With vdW-DF-cx, we obtain for Cu3CaSi2 [P6_3/mmc, #194] (remark: doubtful: it includes the strain energy of another functional's geometry) an energy relative to the P6/mmm structure of -29.15 meV/atom. With PET-OMAD-S (machine-learned potential), we obtain for CsHgBr3 [Pm-3m] a formation energy of -1.13 eV per atom.